Simulation summary

- TaMoSe2Te2 (P-6m2), neutral Mo-on-Te antisite, 24-atom cell, from the pure elements: rev-vdW-DF2 formation energy E_f 2.11 eV